Task: estimate the HSE06 ΔSCF on r2SCAN geometries result for an O atom (neighbours Ga at 1.83 Å (which has 4 O), Ga at 1.93 Å (5 O), Ga at 2.08 Å (5 O)) in InGaZnO4 (amorphous, quench rate = 270 K/ps) (defect-free, melt-quenched sample 5) (remark: not checked against measurements; a learned potential made the glass).
Answer: core-level O 1s binding-energy shift (relative to its element's mean in the defect-free film) 0.27 eV

Task: estimate the LAK ΔSCF on r2SCAN geometries result for a hydroxyl's O at interstitial H (charge -1; with two electrons trapped on metals) in non-crystalline In-Zn oxide of metal composition In:Zn = 1:2 (remark: a learned potential made the glass; without the cell's charged background, about 0.2 eV higher per unit of positive charge; most sites may ionize in a larger cell; some sites include a lasting rearrangement of the glass; most sites are probably less stable than at charge +1).
Answer: core-level O 1s binding-energy shift (relative to its element's mean in the defect-free film, mean over 8 sites) 1.28 eV, core-level O 1s binding-energy shift (relative to its element's mean in the defect-free film, lowest of 8 sites) 0.70 eV and core-level O 1s binding-energy shift (relative to its element's mean in the defect-free film, highest of 8 sites) 2.20 eV